DFT results

LiSr$_4$Mg [I422], +3% biaxial strain in the (100) plane, other dimensions held by optB88-vdW → density of electronic states g(E) within roughly 0.2 eV on either side of the Fermi level 1.018 states/eV per atom
SnPb3S4 [Pm-3m] by DFT (PBEsol) → mass per unit volume 7.160 g/cc, average nearest-neighbor distance ⟨d$_{NN}$⟩ 2.931 Å, a-axis lattice constant 5.862 Å, average nearest-neighbor distance at the 6-coordinate S site 2.931 Å
Co6ZrNiGe5 [P-6m2] by DFT (PBEsol) → formation energy -0.3 eV atom⁻¹
BaSrZr2O6 [P4/mmm] by DFT (PBEsol) → average volume per atom 14 Å^3/atom
Tl$_2$MnCoBr$_6$ [P$\bar{3}$m1] by DFT (PBE) → average volume per atom 31 Å^3/atom
hexagonal delafossite copper scandium oxide by DFT (PBE) → elastic tensor component C$_{33}$ 358.0 GPa, elastic tensor component C$_{44}$ 21.00 GPa, Poisson's ratio (Hill) 0.346, polycrystalline longitudinal sound velocity 6.651 km/s, polycrystalline transverse sound velocity 3.228 km/s, θ$_D$ from the mean sound velocity 459.1 K
TaSbO$_5$ [Amm2] by DFT (PBEsol) → a-axis lattice constant 3.841 Å, cell parameter along the b axis 3.863 Å, lattice constant c 13.03 Å, mass per unit volume 6.575 g/cc, average nearest-neighbor distance ⟨d$_{NN}$⟩ 1.929 Å, d$_{min}$(O–first shell) 1.863 Å
NbSnBi [Cc] by SCAN → calculated band gap 0.0 eV
Pb$_6$S$_3$Se$_2$Te [P2/m] by DFT (PBEsol) → formation energy -0.5 eV atom⁻¹
Pb2HfTiO6 [P4/mmm] by DFT (PBE) (remark: doubtful) → electron band mass 0.76 m₀
TaSi3C4 [Cm] by r2SCAN+SOC (remark: doubtful: it includes the strain energy of another functional's geometry) → formation energy 0.4 eV atom⁻¹
Li2CoF5 [C2/c] by DFT (r2SCAN) → highest spin magnetic moment among all atomic sites 3.230 Bohr magnetons
Ti$_2$W$_2$AlC$_3$ [P3m1], -2% uniaxial strain along [0001] by DFT (r2SCAN) → density of electronic states g(E) within roughly 0.4 eV on either side of the Fermi level 0.273 states/eV per atom, strain energy 5.072 meV/atom, uniaxial stress σ (positive in tension) -6.633 GPa
MgZn$_2$Se$_3$ [Imm2], +3% uniaxial strain along [001] by WC → harmonic average of the effective mass of holes over crystal directions 0.305 m₀, strain energy 2.519 meV/atom, uniaxial stress σ (positive in tension) 1.149 GPa
MgSiNSb [P3m1], +1% uniaxial strain along [0001] by hybrid DFT (HSE06) → calculated band gap 0.8 eV
HfGeTi2O8 [Pmm2] by rVV10 → formation energy -2.8 eV atom⁻¹